Calculated properties

* CoP2O6 (cobalt(II) metaphosphate) (space group C2/c), at 300 kelvin: r2SCAN+U wavenumber below which vibrational modes carry 50% of the heat current 86 cm⁻¹, wavenumber below which vibrational modes carry 90% of the heat current 327 cm⁻¹
* AlSiO3 (space group P-31m), at 300 K: DFT-r2SCAN wavenumber below which vibrational modes carry 50% of the heat current 114 cm⁻¹, wavenumber below which vibrational modes carry 90% of the heat current 309 cm⁻¹